When N substituting for C (next to 1 Nb and 3 Si) in NbSi2C3 (space group P3m1) (1 in 12) is calculated with r2SCAN, the energy of substitution is -1.59 eV.

When Al substituting for Nb in NbC (space group F-43m) (1 in 16) is calculated with TPSS (remark: doubtful: it includes the strain energy of another functional's geometry), the energy of substitution is 0.49 eV.